Within transition-state theory on r²SCAN+rVV10, the reaction O-H* + SiHCl3 → O-SiHCl2* + HCl on amorphous SiO₂ film surface with an areal OH density of 4.1/nm² (1.45 nm² slab cell, gas phase at 10 Pa) (remark: this method missed its lab check on sticking probabilities; a lower path may exist; one patch of a glass that a learned potential made; the adsorbed and transition states count from slightly different forms of the surface; the reference surface relaxed to a lower form; the slab has a lower form) is found to have an Arrhenius activation energy for reaction from the adsorbed state (250 °C) of 0.80 eV and a log10 of the prefactor of the reaction from the adsorbed state in s⁻¹ at 250 °C of 11.0.
Within transition-state theory on r²SCAN+rVV10, the reaction Mn(iPr-amd)2 → Mn(iPr-amd)* + iPr-amd* (Mn(iPr-amd)2 = bis(N,N'-diisopropylacetamidinato)manganese) at a full inhibitor layer of aniline (bound by aniline → C6H6N* + ½ H2; 4.5 per nm²), less one molecule per cell, on TiN (100), bare (1.78 nm² slab cell, gas phase at 10 Pa) (remark: not checked against measurements; a surface atom is drawn up, over an unknown barrier; from a constrained structure, not a true saddle; the top may be a constrained point on the way into the layer; with estimated vibrations) is found to have a log10 of the prefactor of the reaction from the adsorbed state in s⁻¹ at 250 °C of 12.1 and a log10 of the rate constant from the adsorbed state in s⁻¹ at 250 °C of -31.8.
Within transition-state theory on rev-vdW-DF2//r²SCAN+rVV10, the reaction O-H* + SiMe3(NMe2) → O-SiMe3* + HNMe2 (SiMe3(NMe2) = (dimethylamino)trimethylsilane) on amorphous Al₂O₃ film surface with an areal OH density of 7.2/nm² (1.11 nm² slab cell, gas phase at 10 Pa) (remark: this method missed its lab check on sticking probabilities; one patch of a glass that a learned potential made; the saddle may be that of another motion; the slab has a lower form) is found to have a log10 of the reverse rate constant in s⁻¹ at 250 °C of -2.5.
Triisobutylaluminium adsorbed on clean Cu(111) (1.48 nm² surface unit cell) was studied in transition-state theory on rev-vdW-DF2//r²SCAN+rVV10 (remark: this method missed its lab check on desorption), where its Arrhenius activation energy Ea,des for desorption of the intact molecule, T = 250 °C equals 1.38 eV, its log10 of the rate constant for non-dissociative desorption in s⁻¹ at 150 °C equals 2.1, its log10 of the rate constant for non-dissociative desorption in s⁻¹ at 250 °C equals 5.3, its log10 of the rate constant for non-dissociative desorption in s⁻¹ at 350 °C equals 7.4 and its log10 of the rate constant for non-dissociative desorption in s⁻¹ at 450 °C equals 8.9.
The reaction O-H* + GaMe3 → O-GaMe2* + CH4 (GaMe3 = trimethylgallium) at a full inhibitor layer of butanethiol (bound by BuSH + OH* → C4H9S* + H2O; 3.3 per nm²) on amorphous HfO₂ film surface with an areal OH density of 6.7/nm² (1.19 nm² surface unit cell) was studied in r²SCAN+rVV10 (remark: one patch of a glass that a learned potential made), where its reacting H-C distance at the transition state equals 1.40 angstrom, its reacting Ga-O distance at the transition state equals 2.00 angstrom, its reacting O-H distance at the transition state equals 1.24 angstrom and its reacting Ga-C distance at the transition state equals 2.19 angstrom.
The reaction C6H18NSi2* → CH2* + C5H16NSi2* at a full inhibitor layer of hexamethyldisilazane (bound by SiMe3(NHSiMe3) → Si2C6H18N* + ½ H2; 2.0 per nm²) on clean W(110) (1.48 nm² surface unit cell) was studied in r²SCAN+rVV10 (remark: this method missed its lab check on layers' densities and losses; some of the layer's molecules broke further as it was packed; the products may lie far above their lowest places), where its reaction energy before product desorption equals -0.24 eV.
The reaction Ru(acac)2(CO)2 → Ru(acac)2(CO)* + CO* (Ru(acac)2(CO)2 = bis(acetylacetonato)dicarbonylruthenium) at a full inhibitor layer of acetylacetone (enol) (bound by Hacac → C5H7O2* + ½ H2; 2.5 per nm²), less one molecule per cell, on clean Ru(0001) (1.57 nm² slab cell, gas phase at 10 Pa) was studied in transition-state theory on r²SCAN+rVV10 (remark: not checked against measurements; with estimated vibrations), where its Arrhenius activation energy for reaction from the adsorbed state (250 °C) equals 0.46 eV, its log10 of the prefactor of the reaction from the adsorbed state in s⁻¹ at 250 °C equals 13.1, its log10 of the rate constant from the adsorbed state in s⁻¹ at 250 °C equals 8.7, its log10 of the reverse rate constant in s⁻¹ at 250 °C equals 11.0 and its log10 of the forward rate per site in s⁻¹ at 250 °C, ignoring the reverse reaction equals 4.1.
H2 adsorbed on amorphous Si3N4 with 4.3 NH2 and 4.3 NH per nm², carrying the product of N-H* + MoO2(acac)2 → N-MoO2(acac)* + Hacac (2.33 nm² surface unit cell) was studied in HSE06-D3(BJ)//r²SCAN+rVV10 (remark: not checked against measurements; one patch of a glass that a learned potential made; the precursor's own reaction is doubtful; the reference surface relaxed to a lower form; the slab has a lower form), where its energy of molecular adsorption, with negative values meaning bound equals -0.08 eV.
Within transition-state theory on rev-vdW-DF2//r²SCAN+rVV10 (no better than guessing on published processes), the initial uptake of bis(cyclopentadienyl)nickel with no inhibitor on bare (100) face of TiN vs. amorphous SiO₂ with 4.1 OH per nm² (10 Pa precursor partial pressure) (remark: this method missed its lab check on sticking probabilities; first steps on ideal surfaces, not a film's selectivity; one patch of a glass that a learned potential made; the slab has a lower form; this approach missed its lab check on selectivity; uptake on TiN(100) may be too high) is found to have a log₁₀ of the uptake selectivity ratio, TiN(100) over SiO₂, at 150 °C of 7.0, a log₁₀ of the uptake selectivity ratio, TiN(100) over SiO₂, at 250 °C of 6.4 and a log₁₀ of the uptake selectivity ratio, TiN(100) over SiO₂, at 350 °C of 6.0.
Within rev-vdW-DF2//r²SCAN+rVV10, the reaction Si-H* + MoF6 → Si-MoF5* + HF on 4H-SiC(0001) surface with each outermost Si atom capped by a single H (0.98 nm² surface unit cell) (remark: r2SCAN+rVV10 missed its lab check on barriers; an electron probably moves on adsorption; its electronic state is in doubt; on the hexagonally stacked one of this polytype's two terraces) is found to have a barrier height measured from the adsorbed state of 2.48 eV.
The reaction HfCpCl3 → Hf(C5H5)Cl2* + Cl* (HfCpCl3 = trichloro(cyclopentadienyl)hafnium) on clean Co(0001) (0.84 nm² surface unit cell) was studied in rev-vdW-DF2//r²SCAN+rVV10 (remark: r2SCAN+rVV10 missed its lab check on barriers), where its barrier height measured from the adsorbed state equals 0.03 eV and its ETS relative to the separated reactants equals -1.71 eV.
Within RPBE//r²SCAN+rVV10, the reaction Hf(NMe2)4 → C8H23HfN4* + H* (by C-H scission; Hf(NMe2)4 = tetrakis(dimethylamido)hafnium) on clean Rh(111) (0.99 nm² surface unit cell) (remark: r2SCAN+rVV10 missed its lab check on barriers; crowded by its periodic images; its electronic state is in doubt; r2SCAN+rVV10's magnetism here may be an artefact) is found to have a barrier height measured from the adsorbed state of 0.55 eV and an ETS relative to the separated reactants of 0.87 eV.
The reaction O-[C3H9Si]* + MoCl5 → O-MoCl4* + [C3H9Si]Cl at a full inhibitor layer of (dimethylamino)trimethylsilane (bound by SiMe3(NMe2) + H* → SiC3H9* + C2H7N; 2.3 per nm²), less one molecule per cell, on hydroxylated rutile SnO2(110), with 4.7 terminal OH and 4.7 bridging OH per nm² (1.29 nm² cell, gas at 10 Pa) was studied in transition-state theory on rev-vdW-DF2//r²SCAN+rVV10 (remark: not checked against measurements; a higher saddle may lie on the way; an unconfirmed saddle; sensitive to the slab's thickness; with estimated vibrations), where its log10 of the net rate per site in s⁻¹ at 250 °C, for this reaction in the absence of competing ones equals -25.0, its log10 of the net rate per site in s⁻¹ at 400 °C, for this reaction in the absence of competing ones equals -19.6 and its log10 of the net rate per site in s⁻¹ at 550 °C, for this reaction in the absence of competing ones equals -16.1.
Within transition-state theory on HSE06-D3(BJ)//r²SCAN+rVV10, the reaction N-H* + HfCp(NMe2)3 → N-Hf(C5H5)(NMe2)2* + HNMe2 (HfCp(NMe2)3 = (cyclopentadienyl)tris(dimethylamido)hafnium) on (NH₂ + H)/Si(100)-(2×1) (1 NH₂ and 1 H per dimer, all NH₂ on the same side of the row) (1.18 nm² slab cell, gas phase at 10 Pa) (remark: r2SCAN+rVV10 missed its lab check on sticking probabilities) is found to have an Arrhenius activation energy for reaction from the adsorbed state (250 °C) of 0.47 eV, a log10 of the rate constant from the adsorbed state in s⁻¹ at 250 °C of 5.9, a log10 of the reverse rate constant in s⁻¹ at 250 °C of 8.3 and a log10 of the reaction probability per surface collision at 250 °C of -6.6.